ZrTiSe2Te2 [P3m1] | rVV10 | lowest optical phonon frequency at Γ (imaginary shown as negative) 23.95 1/cm
AuCuAl2O4 [P-6m2] | r2SCAN | lowest optical phonon frequency at Γ (imaginary shown as negative) 72.94 1/cm | directionally averaged lattice thermal conductivity κL at 300 K 34.19 W m-1 K-1 | κph(300 K) perpendicular to the c axis 38.53 W m-1 K-1 | phonon thermal conductivity along the c-axis at 300 K 25.52 W m-1 K-1 | lattice thermal conductivity (κxx + κyy + κzz)/3 at 300 K with one isotope per element 34.42 W m-1 K-1